Calculated properties

revPBE gives the (111) surface of Na2Te in Fm-3m (16.4 Å film) an ionization potential of 4.0 eV. DFT-PBEsol gives a (11-20)-oriented trigonal GeSi2 surface in P3m1, no. 156 (H-capped slab of thickness 5.9 Å) an ionization potential of 4.7 eV. DFT-r2SCAN predicts that a (110)-oriented cubic gallium mononitride surface (8.0 Å thin film) has an ionization potential of 6.0 eV. In experiments on GaN (P63mc), the ionisation energy is 7.5 eV (p-type; sum of electron affinity and band gap). rev-vdW-DF2 predicts that a two-dimensional (2D) nanosheet of monoclinic V2Sn3O8 in C2, no. 5 (3 monolayers) has an ionization potential of 5.8 eV.